Formula  Symmetry  Case  Theory  Result
Ta2Re2W3  Cm, monoclinic  -  r2SCAN  enthalpy of formation -0.15 eV/atom
Pt3Cu4  R3m  (11-20) surface, 4.0 Å film  r2SCAN  average nearest-neighbor distance ⟨dNN⟩ 2.510 angstrom; separation of the film's two opposite outermost atomic planes 2.627 angstrom; minimum nearest-neighbour distance 2.343 angstrom